{"compound": "NaCoO2", "space_group": "P4/nmm", "method": "r2SCAN", "remark": "not the ground state", "formation energy per atom [eV per atom]": -1.39}
{"compound": "tin germanide (SnGe5)", "space_group": "P3m1", "system": "at 3 gigapascals", "method": "MS-B86bl", "theoretical band gap [eV]": 0.00}
{"compound": "Pb3Se2Te", "space_group": "C2/c", "method": "r2SCAN+rVV10", "theoretical band gap [eV]": 0.70}
{"compound": "Hf-Rh-Ni-Cu compound HfRhNiCu", "space_group": "Pmmm", "system": "-1.6% (001) biaxial strain", "method": "HSE06", "DOS within ~0.2 eV of E_F [states/eV per atom]": 0.151, "Fermi-surface average of v_F [10⁵ m/s]": 4.487, "strain energy [meV per atom]": 6.114, "⟨σ_∥⟩ (tension positive) [GPa]": -4.593}
{"compound": "YAgTe2", "space_group": "C2/m", "method": "PBEsol", "remark": "doubtful: it relaxed to a cell whose proportions differ from the given one's by over 8%", "transverse acoustic velocity v_T in polycrystalline form [km s⁻¹]": 1.826, "Debye temperature from elastic constants [K]": 202.4}
{"compound": "potassium lithium mercury fluoride (KLiHgF6)", "space_group": "P312", "method": "AM05", "remark": "doubtful: it includes the strain energy of another functional's geometry", "formation energy per atom [eV per atom]": -1.77}
{"compound": "HfZrS4", "space_group": "C2/m", "system": "-1.5% uniaxial strain along [010]", "method": "HSE06+D3(BJ)", "theoretical minimum direct energy gap [eV]": 1.703}
{"compound": "CaRhGeSi2", "space_group": "I4mm", "method": "r2SCAN", "phonon resistivity ρ_ph perpendicular to c at T = 300 K [μΩ-cm]": 44.55, "phonon-limited resistivity along the c axis at 300 K [μΩ-cm]": 38.99, "λ": 0.738, "electron mean free path at 300 K [nm]": 4.442}